Calculated properties

* Al on W's site in a stack of monoclinic HfO2(010) between W(110) electrodes, interface 1, first electrode layer from the oxide, 2 oxygen and 8 tungsten neighbours, N = 9.4×10¹³ cm⁻²: HSE06 (remark: one site in one model; includes another atom's leaving its site; another form of the defect shifts it differently; includes a wider rearrangement of the stack; only its sign was checked against measurements) electron barrier shift (positive for an increase in effective work function) 0.09 eV
* Ru on Hf's site in a stack of amorphous HfO2 between Ru(0001) electrodes, distance to the outermost electrode plane 2.1 Å, interface 1, neighbours: 5 O, 3 Ru, sheet density 10.5×10¹³ cm⁻²: LAK (remark: one site in one model; includes another atom's leaving its site; another form of the defect shifts it differently; includes a wider rearrangement of the stack; only its sign was checked against measurements) electron barrier shift (positive for an increase in effective work function) 0.23 eV